According to DFT-r2SCAN, Ag segregated at the Σ5 (310)[001] symmetric tilt grain boundary in fcc Cu (1 solute atom per 0.81 nm²) (remark: not checked against measurements) has a surface segregation energy from a substitutional site in bulk Cu, solute at its most stable site on either fracture surface (negative if bound) of -0.85 eV.